Q: What does N12 give for Zr$_6$AuSn [Pm$\bar{3}$, #200]?
A: The cell volume per atom is 21.0 Å^3/atom.

Task: estimate the PBEsol result for Zn$_2$Cd$_2$Se$_2$TeS [P1, #1].
Answer: cell volume per atom 25.5 Å^3/atom